Relaxed structures from a DFT study of a regular Si-Si bond near the interface of SiO2 on Si(001) (model 2)

They can include metastable forms and reference structures, such as a clean host or a free molecule. Learned potentials proposed many of the starting structures, and made any amorphous part.

A reaction's end (FH7O84Si167), relaxed in r2SCAN:
259
Lattice="12.1738 0 0 0 12.1738 0 0.0833 -0.0539 29.9199" pbc="T T T"
H 12.13 8.181 0.053
Si 9.073 6.952 0.203
Si 7.029 10.75 0.534
Si 4.11 5.249 0.664
O 7.856 7.936 0.655
Si 0.936 0.41 0.818
O 8.608 5.578 0.923
H 3.529 1.234 1.115
Si 10.064 3.01 1.088
O 3.864 6.8 1.053
Si 11.169 7.757 1.086
O 2.047 11.424 1.14
Si 4.914 1.762 1.217
Si 0.028 4.098 1.215
Si 10.911 11.645 1.257
Si 7.319 8.844 1.933
O 2.988 9.101 1.881
Si 6.149 0.054 2.208
Si 8.736 4.593 2.227
Si 1.135 2.336 2.296
Si 4.738 3.76 2.368
Si 3.542 7.651 2.41
Si 9.922 1.152 2.479
Si 12.057 6.069 2.459
Si 10.996 9.655 2.461
Si 2.515 10.565 2.451
Si 6.741 4.274 3.53
Si 5.59 8.001 3.5
Si 7.931 0.662 3.632
Si 9.033 9.188 3.615
Si 4.356 11.497 3.611
Si 2.959 3.005 3.678
Si 1.798 6.676 3.7
Si 10.276 5.459 3.816
Si 0.638 10.223 3.824
Si 11.649 1.813 3.873
Si 6.131 6.127 4.892
Si 3.68 1.163 4.973
Si 7.31 2.478 4.987
Si 2.393 4.838 5.048
Si 9.64 7.349 5.039
Si 4.942 9.713 5.011
Si 8.494 10.993 5.013
Si 0.051 12.106 5.125
Si 10.973 3.656 5.155
Si 1.224 8.43 5.164
Si 5.49 1.828 6.347
Si 4.293 5.48 6.304
Si 1.896 0.562 6.415
Si 9.113 3.033 6.423
Si 7.859 6.702 6.399
Si 11.502 7.886 6.428
Si 3.106 9.093 6.398
Si 6.707 10.358 6.401
Si 10.337 11.538 6.4
Si 0.619 4.269 6.483
Si 6.099 0.01 7.736
Si 4.883 3.659 7.711
Si 3.682 7.272 7.742
Si 9.741 1.192 7.758
Si 1.252 2.397 7.768
Si 8.502 4.873 7.762
Si 12.144 6.088 7.814
Si 7.283 8.528 7.764
Si 10.94 9.726 7.777
Si 2.486 10.918 7.771
Si 7.925 0.58 9.11
Si 11.586 1.775 9.116
Si 3.07 3.038 9.111
Si 6.689 4.247 9.121
Si 1.834 6.716 9.117
Si 5.469 7.914 9.127
Si 9.112 9.116 9.122
Si 0.624 10.329 9.111
Si 4.295 11.569 9.117
Si 10.321 5.46 9.152
Si 3.67 1.202 10.487
Si 7.292 2.388 10.461
Si 10.948 3.598 10.46
Si 2.444 4.875 10.45
Si 6.1 6.096 10.472
Si 9.732 7.316 10.491
Si 1.227 8.533 10.507
Si 4.874 9.752 10.486
Si 8.532 10.941 10.49
Si 12.198 12.13 10.507
Si 9.119 2.963 11.808
Si 0.605 4.254 11.783
Si 4.273 5.481 11.813
Si 7.913 6.725 11.846
Si 6.699 10.365 11.839
Si 1.864 0.562 11.869
Si 5.488 1.788 11.861
Si 11.547 7.938 11.86
Si 3.051 9.179 11.861
Si 10.369 11.493 11.871
Si 1.257 2.444 13.126
Si 8.507 4.827 13.093
Si 12.13 6.068 13.135
Si 3.686 7.329 13.144
Si 9.721 1.135 13.196
Si 4.905 3.653 13.168
Si 7.34 8.59 13.213
Si 10.989 9.72 13.336
Si 2.436 10.937 13.338
Si 6.034 12.123 13.261
Si 11.602 1.808 14.43
Si 1.808 6.724 14.392
Si 3.09 3.025 14.493
Si 6.739 4.273 14.518
Si 10.273 5.438 14.469
Si 5.515 7.948 14.516
Si 7.871 0.542 14.582
Si 9.12 9.15 14.695
Si 4.269 11.49 14.748
Si 0.627 10.334 14.772
Si 2.556 4.961 15.689
Si 7.391 2.457 15.847
Si 10.967 3.599 15.765
Si 6.354 6.194 15.823
Si 9.409 7.108 15.898
Si 12.153 0.166 15.988
Si 3.666 1.27 15.959
Si 1.162 8.312 16.004
Si 4.849 9.555 16.119
Si 8.424 11.001 16.148
O 7.868 6.641 16.445
H 10.34 10.192 16.786
Si 0.623 4.443 16.935
Si 4.228 6.011 17.041
F 11.175 9.779 17.006
Si 5.562 1.982 17.195
Si 9.336 2.629 17.183
Si 11.483 7.247 17.217
Si 10.098 0.315 17.262
Si 1.794 0.885 17.34
Si 3.214 8.198 17.299
O 12.135 5.795 17.603
Si 6.725 9.94 17.559
O 5.311 3.31 18.103
O 6.05 0.833 18.228
H 2.144 11.902 18.203
Si 1.456 2.962 18.505
O 9.123 3.403 18.639
Si 4.256 4.379 18.711
O 11.257 7.854 18.708
O 3.007 8.51 18.905
O 2.878 3.58 19.039
Si 6.013 11.606 19.02
O 9.881 10.119 19.229
Si 7.216 8.39 19.4
Si 10.469 11.618 19.417
O 6.2 7.109 19.505
O 8.759 7.851 19.56
Si 10.199 8.597 19.649
O 4.513 11.402 19.611
O 0.454 2.892 19.779
O 12.04 11.646 19.87
O 4.844 4.914 20.12
Si 8.89 3.222 20.237
O 7.049 11.7 20.268
O 7.879 1.988 20.478
Si 2.928 8.331 20.515
H 6.915 9.218 20.591
O 9.63 0.07 20.658
Si 5.342 6.347 20.673
O 2.307 0.026 20.793
Si 8.103 0.482 21.023
O 10.296 2.889 20.956
O 8.229 4.51 20.971
O 4.035 7.248 21.027
O 1.421 7.946 20.952
Si 3.643 11.285 20.965
O 10.938 8.686 21.078
Si 11.88 2.734 21.194
O 3.259 9.742 21.212
Si 0.734 12.084 21.18
O 0.137 1.289 21.774
O 11.723 6.37 21.808
Si 12.19 7.914 21.759
O 6.291 5.991 21.947
O 4.54 11.75 22.218
O 0.13 3.838 22.278
Si 7.336 4.793 22.308
O 0.664 10.957 22.311
H 7.917 0.383 22.473
O 6.598 3.412 22.756
Si 12.02 5.272 22.942
O 0.141 8.613 23.228
O 8.255 5.235 23.575
Si 12.23 10.195 23.584
O 1.166 5.769 23.708
Si 4.593 0.02 23.765
O 4.962 1.585 23.761
O 10.717 10.74 23.794
O 10.827 5.284 24.015
Si 6.12 2.641 24.101
O 3.141 11.922 24.425
Si 9.429 4.788 24.606
O 5.709 11.397 24.604
O 9.54 3.172 24.715
O 7.33 1.839 24.835
O 8.207 10.647 24.763
O 6.327 8.881 24.946
O 0.963 10.502 24.896
O 3.247 5.211 25.014
O 5.616 6.355 24.957
Si 9.728 11.095 25.024
O 5.508 3.747 25.096
O 9.673 0.537 25.229
Si 1.662 5.395 25.184
Si 6.726 10.397 25.337
Si 8.837 1.912 25.438
Si 4.753 5.1 25.504
Si 2.393 10.983 25.5
O 0.984 3.969 25.602
Si 6.056 7.606 25.881
O 3.323 9.712 25.877
O 9.207 5.456 26.067
O 1.286 6.614 26.188
O 10.302 10.178 26.226
O 2.925 2.451 26.556
O 7.39 7.252 26.722
O 0.461 1.55 26.812
Si 1.388 2.905 26.763
O 4.865 7.912 26.93
O 2.166 11.754 26.9
O 8.779 2.235 27.019
O 6.667 10.548 26.968
O 4.736 5.167 27.121
H 3.636 2.647 27.176
Si 8.286 6.026 27.27
Si 3.736 8.999 27.282
O 12.021 8.498 27.487
Si 1.096 7.428 27.579
Si 11.131 9.871 27.567
Si 0.908 0.228 27.673
O 7.312 4.817 27.76
O 12.011 11.206 27.848
O 2.429 8.296 27.92
O 5.438 2.921 28.078
O 1.149 3.689 28.14
Si 5.778 4.513 28.153
O 5.502 0.298 28.262
O 4.419 10.056 28.317
Si 5.833 10.871 28.35
O 9.289 0.15 28.489
Si 8.881 1.719 28.531
O 9.163 6.591 28.515
O 0.925 6.277 28.725
O 10.01 9.783 28.761
Si 5.867 1.677 29.039
O 1.27 0.747 29.168
O 7.461 1.817 29.292
Si 1.316 4.786 29.293
O 9.882 2.646 29.398
O 5.499 5.127 29.614
Si 9.396 11.093 29.579
O 2.887 4.72 29.746

A reaction's end (FH7O84Si167), relaxed in r2SCAN:
259
Lattice="12.1738 0 0 0 12.1738 0 0.0833 -0.0539 29.9199" pbc="T T T"
H 12.109 8.174 0.056
Si 9.058 6.951 0.211
Si 7.024 10.748 0.534
Si 4.098 5.24 0.666
O 7.839 7.934 0.659
Si 0.927 0.408 0.814
O 8.589 5.575 0.925
H 3.521 1.232 1.091
Si 10.053 3.008 1.088
O 3.836 6.789 1.056
Si 11.151 7.754 1.094
O 2.032 11.418 1.141
Si 4.906 1.758 1.21
Si 0.015 4.097 1.219
Si 10.9 11.644 1.254
Si 7.3 8.842 1.936
O 2.965 9.092 1.884
Si 6.132 0.049 2.208
Si 8.719 4.587 2.227
Si 1.12 2.331 2.297
Si 4.723 3.752 2.37
Si 3.519 7.642 2.413
Si 9.904 1.148 2.476
Si 12.037 6.064 2.465
Si 10.977 9.655 2.462
Si 2.496 10.559 2.453
Si 6.723 4.271 3.534
Si 5.568 7.996 3.501
Si 7.911 0.662 3.632
Si 9.013 9.189 3.617
Si 4.336 11.492 3.612
Si 2.942 2.999 3.68
Si 1.776 6.669 3.706
Si 10.253 5.455 3.819
Si 0.617 10.22 3.826
Si 11.629 1.809 3.87
Si 6.108 6.124 4.896
Si 3.657 1.156 4.976
Si 7.287 2.476 4.992
Si 9.614 7.348 5.04
Si 4.915 9.707 5.013
Si 8.469 10.994 5.014
Si 2.369 4.83 5.052
Si 0.025 12.103 5.126
Si 10.949 3.65 5.155
Si 1.195 8.424 5.164
Si 4.266 5.477 6.307
Si 1.868 0.558 6.416
Si 5.464 1.826 6.352
Si 9.092 3.03 6.428
Si 7.835 6.703 6.405
Si 11.473 7.885 6.43
Si 3.075 9.086 6.397
Si 6.682 10.355 6.399
Si 10.31 11.541 6.402
Si 0.591 4.263 6.487
Si 6.074 0.004 7.736
Si 4.851 3.657 7.717
Si 3.648 7.268 7.744
Si 9.719 1.191 7.77
Si 1.219 2.388 7.775
Si 8.479 4.871 7.763
Si 12.112 6.086 7.813
Si 7.257 8.532 7.77
Si 10.902 9.727 7.776
Si 2.447 10.908 7.766
Si 7.903 0.567 9.114
Si 11.559 1.774 9.142
Si 3.03 3.042 9.116
Si 6.665 4.24 9.116
Si 1.795 6.719 9.12
Si 5.436 7.915 9.124
Si 9.084 9.119 9.136
Si 0.578 10.334 9.109
Si 4.258 11.562 9.1
Si 10.294 5.46 9.159
Si 3.632 1.191 10.466
Si 7.267 2.376 10.453
Si 10.923 3.608 10.481
Si 2.388 4.879 10.461
Si 6.073 6.092 10.459
Si 9.7 7.313 10.499
Si 1.169 8.54 10.5
Si 4.839 9.758 10.478
Si 8.515 10.941 10.517
Si 12.161 12.118 10.534
Si 5.454 1.754 11.826
Si 9.091 2.946 11.808
Si 0.556 4.29 11.838
Si 4.241 5.476 11.784
Si 7.878 6.713 11.844
Si 2.99 9.208 11.828
Si 6.665 10.357 11.838
Si 1.836 0.58 11.872
Si 11.506 7.94 11.88
Si 10.348 11.481 11.933
Si 1.214 2.453 13.143
Si 4.842 3.61 13.104
Si 8.438 4.793 13.078
Si 3.613 7.344 13.066
Si 9.705 1.15 13.236
Si 12.027 6.097 13.213
Si 7.303 8.579 13.206
Si 2.429 10.965 13.339
Si 6.028 12.123 13.26
Si 10.934 9.676 13.404
Si 1.788 6.768 14.384
Si 5.418 7.952 14.432
Si 11.581 1.849 14.49
Si 3.062 3.022 14.481
Si 6.648 4.193 14.455
Si 10.122 5.433 14.525
Si 7.861 0.523 14.606
Si 9.036 9.109 14.763
Si 0.623 10.383 14.78
Si 4.28 11.495 14.76
Si 2.501 4.968 15.654
Si 6.054 6.096 15.67
Si 7.381 2.447 15.85
Si 10.94 3.666 15.835
Si 9.009 7.005 15.944
F 11.257 7.553 15.879
Si 12.165 0.182 16.032
Si 3.673 1.286 15.96
Si 1.631 8.537 15.964
Si 5.04 9.59 16.113
Si 8.525 11.01 16.162
O 7.464 6.577 16.374
Si 0.633 4.518 16.973
Si 4.132 5.989 17.026
Si 5.567 1.981 17.206
Si 9.333 2.615 17.198
Si 12.2 7.505 17.205
Si 10.12 0.299 17.255
H 9.576 6.951 17.294
Si 3.504 8.284 17.326
Si 1.812 0.927 17.354
Si 6.869 9.975 17.564
O 0.209 5.972 17.676
O 5.314 3.315 18.105
H 2.176 11.966 18.24
O 6.027 0.835 18.255
O 11.391 8.246 18.362
Si 1.475 3.01 18.521
O 9.106 3.366 18.664
Si 4.278 4.396 18.716
O 3.124 8.563 18.909
Si 6.05 11.596 19.027
O 2.897 3.614 19.076
O 9.906 10.187 19.2
O 8.939 7.834 19.446
Si 7.386 8.385 19.363
Si 10.496 11.68 19.414
O 6.345 7.125 19.502
Si 10.328 8.669 19.488
O 4.556 11.345 19.622
O 0.473 2.934 19.794
O 12.071 11.695 19.858
O 4.912 4.965 20.09
Si 8.905 3.206 20.266
O 7.075 11.701 20.283
O 7.888 1.986 20.545
Si 3.027 8.346 20.514
H 7.167 9.202 20.578
O 9.66 0.09 20.677
Si 5.452 6.379 20.652
O 2.349 0.036 20.788
O 1.535 7.866 20.918
O 11.114 8.651 20.885
O 10.322 2.877 20.965
O 8.271 4.506 21
O 4.169 7.306 21.014
Si 3.678 11.286 20.975
Si 8.127 0.471 21.055
Si 11.905 2.749 21.209
Si 0.774 12.108 21.171
O 3.26 9.755 21.253
Si 0.11 7.888 21.692
O 0.19 1.31 21.779
O 11.769 6.362 21.785
O 6.356 6.008 21.949
O 4.577 11.766 22.22
O 0.137 3.842 22.308
Si 7.367 4.791 22.327
O 0.68 10.976 22.292
H 7.947 0.336 22.502
O 6.593 3.426 22.758
Si 12.035 5.286 22.949
O 0.172 8.616 23.147
Si 0.077 10.188 23.548
O 8.264 5.216 23.611
O 1.177 5.785 23.721
Si 4.615 0.023 23.772
O 4.979 1.589 23.784
O 10.732 10.71 23.777
O 10.831 5.321 24.01
Si 6.139 2.649 24.108
O 3.158 11.912 24.418
Si 9.457 4.784 24.624
O 5.729 11.399 24.612
O 9.598 3.169 24.722
O 7.369 1.853 24.817
O 8.225 10.64 24.764
O 6.34 8.88 24.946
O 0.983 10.476 24.866
O 3.255 5.188 25.016
O 5.609 6.36 24.951
Si 9.75 11.083 25.012
O 5.533 3.749 25.114
O 9.701 0.528 25.209
Si 1.673 5.391 25.192
Si 6.744 10.393 25.341
Si 8.874 1.908 25.428
Si 4.762 5.097 25.508
Si 2.402 10.971 25.487
O 0.982 3.969 25.603
Si 6.064 7.603 25.877
O 3.332 9.704 25.875
O 9.233 5.438 26.091
O 1.306 6.609 26.201
O 10.324 10.17 26.215
O 2.918 2.457 26.576
O 7.402 7.235 26.706
O 0.457 1.547 26.811
Si 1.378 2.906 26.77
O 4.883 7.916 26.936
O 2.157 11.747 26.881
O 8.802 2.223 27.009
O 6.683 10.544 26.972
O 4.743 5.176 27.124
H 3.624 2.658 27.2
Si 8.294 6.017 27.276
Si 3.747 8.999 27.282
O 12.033 8.496 27.492
Si 1.109 7.427 27.588
Si 11.138 9.866 27.567
Si 0.909 0.224 27.668
O 7.315 4.813 27.77
O 2.443 8.295 27.927
O 12.013 11.203 27.851
O 5.431 2.926 28.081
O 1.119 3.692 28.142
Si 5.778 4.517 28.16
O 5.511 0.301 28.253
O 4.424 10.063 28.312
Si 5.841 10.874 28.348
O 9.282 0.144 28.486
Si 8.886 1.715 28.525
O 9.159 6.594 28.523
O 0.932 6.28 28.737
O 10.008 9.779 28.752
Si 5.869 1.679 29.035
O 1.274 0.741 29.164
O 7.463 1.826 29.28
Si 1.308 4.783 29.298
O 9.885 2.64 29.395
O 5.492 5.129 29.62
Si 9.392 11.086 29.575
O 2.883 4.7 29.739

A reaction's end (FH7O84Si167), relaxed in r2SCAN:
259
Lattice="12.1738 0 0 0 12.1738 0 0.0833 -0.0539 29.9199" pbc="T T T"
H 12.124 8.184 0.055
Si 9.071 6.952 0.203
Si 7.032 10.75 0.536
Si 4.111 5.248 0.662
O 7.852 7.934 0.656
Si 0.935 0.412 0.815
O 8.606 5.576 0.918
H 3.527 1.234 1.106
Si 10.064 3.012 1.089
O 3.857 6.798 1.053
Si 11.165 7.759 1.089
O 2.043 11.424 1.138
Si 4.912 1.761 1.213
Si 0.027 4.101 1.218
Si 10.91 11.646 1.256
Si 7.315 8.843 1.934
O 2.982 9.101 1.88
Si 6.145 0.054 2.208
Si 8.733 4.594 2.225
Si 1.132 2.337 2.296
Si 4.736 3.759 2.366
Si 3.537 7.651 2.409
Si 9.918 1.152 2.478
Si 12.053 6.071 2.461
Si 10.991 9.657 2.462
Si 2.51 10.565 2.45
Si 6.737 4.275 3.529
Si 5.584 8.002 3.5
Si 7.926 0.664 3.632
Si 9.028 9.19 3.616
Si 4.35 11.498 3.611
Si 2.955 3.007 3.677
Si 1.793 6.679 3.702
Si 10.27 5.461 3.817
Si 0.633 10.225 3.825
Si 11.644 1.814 3.872
Si 6.125 6.128 4.892
Si 3.673 1.165 4.973
Si 7.303 2.48 4.986
Si 2.388 4.84 5.048
Si 9.633 7.351 5.041
Si 4.933 9.715 5.012
Si 8.485 10.995 5.013
Si 0.043 12.108 5.126
Si 10.966 3.657 5.154
Si 1.216 8.432 5.166
Si 5.482 1.832 6.347
Si 4.286 5.482 6.306
Si 1.889 0.565 6.415
Si 9.105 3.036 6.423
Si 7.85 6.705 6.401
Si 11.495 7.889 6.431
Si 3.096 9.097 6.402
Si 6.698 10.361 6.402
Si 10.328 11.542 6.4
Si 0.611 4.272 6.481
Si 6.088 0.013 7.736
Si 4.875 3.661 7.714
Si 3.673 7.274 7.743
Si 9.73 1.195 7.759
Si 1.244 2.401 7.768
Si 8.492 4.875 7.763
Si 12.134 6.088 7.814
Si 7.272 8.532 7.766
Si 10.928 9.73 7.777
Si 2.474 10.923 7.774
Si 7.912 0.587 9.11
Si 11.576 1.782 9.114
Si 3.06 3.039 9.114
Si 6.68 4.25 9.125
Si 1.825 6.713 9.117
Si 5.457 7.921 9.131
Si 9.1 9.122 9.124
Si 0.608 10.337 9.112
Si 4.284 11.575 9.12
Si 10.31 5.462 9.154
Si 3.661 1.206 10.492
Si 7.279 2.39 10.468
Si 10.933 3.599 10.464
Si 2.434 4.874 10.456
Si 6.087 6.101 10.474
Si 9.716 7.318 10.489
Si 1.212 8.534 10.497
Si 4.862 9.761 10.492
Si 8.517 10.948 10.49
Si 12.183 12.14 10.509
Si 9.106 2.962 11.818
Si 0.591 4.251 11.786
Si 4.264 5.48 11.818
Si 7.898 6.733 11.848
Si 6.687 10.377 11.846
Si 1.851 0.567 11.87
Si 5.475 1.795 11.873
Si 11.536 7.942 11.851
Si 3.029 9.181 11.855
Si 10.348 11.517 11.871
Si 1.239 2.441 13.135
Si 8.484 4.828 13.09
Si 12.109 6.07 13.129
Si 3.666 7.333 13.135
Si 9.689 1.14 13.227
Si 4.897 3.66 13.185
Si 7.336 8.603 13.214
Si 10.977 9.735 13.312
Si 2.42 10.936 13.336
Si 6.029 12.134 13.276
Si 11.59 1.795 14.447
Si 1.785 6.73 14.383
Si 3.071 3.031 14.499
Si 6.738 4.27 14.541
Si 10.252 5.431 14.46
Si 5.496 7.955 14.497
Si 7.844 0.548 14.639
Si 9.13 9.185 14.679
Si 4.252 11.483 14.739
Si 0.596 10.351 14.762
Si 2.516 4.967 15.698
Si 10.942 3.597 15.767
Si 6.334 6.209 15.807
Si 9.39 7.143 15.84
Si 3.647 1.256 15.943
Si 7.378 2.482 15.92
Si 12.153 0.149 16.016
Si 1.143 8.35 15.97
Si 4.843 9.552 16.11
Si 8.48 10.979 16.158
O 7.837 6.749 16.383
Si 0.567 4.484 16.944
Si 4.201 6.004 17.036
Si 11.46 7.301 17.119
Si 10.106 0.257 17.241
Si 5.512 1.959 17.208
Si 9.371 2.582 17.217
Si 3.196 8.206 17.284
Si 1.788 0.934 17.354
Si 6.737 9.931 17.54
O 12.089 5.863 17.584
O 6.074 0.804 18.199
O 5.054 3.174 18.173
F 7.216 4.894 18.245
H 2.146 11.977 18.248
Si 1.374 3.019 18.534
O 11.304 8.086 18.528
O 9.315 3.273 18.722
Si 4.16 4.386 18.741
H 7.042 5.705 18.697
O 3.002 8.534 18.89
Si 6.031 11.591 19.011
O 2.72 3.736 19.143
O 9.895 10.176 19.209
Si 7.263 8.388 19.362
Si 10.494 11.668 19.41
O 6.325 7.016 19.489
O 8.82 7.872 19.488
Si 10.242 8.657 19.576
O 4.534 11.405 19.616
O 0.331 2.849 19.769
O 12.061 11.685 19.877
O 4.828 4.927 20.119
Si 8.922 3.189 20.291
O 7.079 11.679 20.251
O 7.867 1.985 20.51
Si 2.954 8.35 20.498
H 6.927 9.152 20.585
O 9.65 0.105 20.655
Si 5.373 6.336 20.672
O 2.331 0.048 20.809
Si 8.112 0.472 21.025
O 8.245 4.504 20.973
O 4.121 7.313 20.98
O 1.47 7.908 20.96
O 11 8.666 20.992
Si 3.662 11.298 20.969
O 10.269 2.877 21.135
Si 11.868 2.724 21.243
O 3.253 9.76 21.206
Si 0.758 12.099 21.193
Si 12.219 7.901 21.734
O 0.171 1.292 21.82
O 11.735 6.364 21.798
O 6.306 5.979 21.951
O 4.567 11.745 22.223
O 0.193 3.85 22.273
Si 7.355 4.78 22.313
O 0.679 10.949 22.3
H 7.924 0.339 22.472
O 6.606 3.406 22.76
Si 12.041 5.274 22.939
O 0.133 8.611 23.199
O 8.265 5.228 23.582
Si 12.238 10.191 23.57
O 1.171 5.793 23.718
Si 4.604 0.018 23.77
O 4.966 1.585 23.77
O 10.726 10.739 23.787
O 10.838 5.271 24.001
Si 6.128 2.638 24.107
O 3.148 11.912 24.419
Si 9.445 4.78 24.607
O 5.719 11.4 24.615
O 9.555 3.166 24.722
O 7.34 1.835 24.836
O 8.217 10.641 24.761
O 6.332 8.883 24.945
O 0.974 10.485 24.884
O 3.255 5.209 25.011
O 5.619 6.357 24.955
Si 9.739 11.09 25.021
O 5.518 3.748 25.099
O 9.682 0.532 25.232
Si 1.671 5.402 25.188
Si 6.737 10.395 25.34
Si 8.847 1.907 25.441
Si 4.761 5.1 25.504
Si 2.398 10.975 25.494
O 0.99 3.975 25.601
Si 6.063 7.606 25.88
O 3.329 9.707 25.878
O 9.225 5.454 26.068
O 1.302 6.617 26.198
O 10.314 10.17 26.219
O 2.927 2.459 26.565
O 7.402 7.249 26.712
O 0.465 1.554 26.809
Si 1.388 2.911 26.765
O 4.877 7.914 26.934
O 2.163 11.752 26.89
O 8.783 2.231 27.021
O 6.682 10.543 26.972
O 4.742 5.169 27.12
H 3.634 2.66 27.188
Si 8.296 6.025 27.266
Si 3.746 9 27.285
O 12.032 8.502 27.491
Si 1.107 7.432 27.587
Si 11.137 9.871 27.566
Si 0.91 0.231 27.668
O 7.318 4.819 27.757
O 12.011 11.211 27.844
O 2.441 8.299 27.929
O 5.444 2.924 28.078
O 1.139 3.696 28.14
Si 5.784 4.516 28.154
O 5.517 0.3 28.257
O 4.428 10.062 28.314
Si 5.844 10.873 28.35
O 9.287 0.15 28.49
Si 8.885 1.72 28.534
O 9.167 6.594 28.514
O 0.932 6.282 28.734
O 10.013 9.784 28.757
Si 5.873 1.679 29.039
O 1.273 0.746 29.164
O 7.466 1.823 29.297
Si 1.317 4.788 29.296
O 9.888 2.646 29.398
O 5.502 5.131 29.613
Si 9.398 11.091 29.579
O 2.891 4.714 29.74
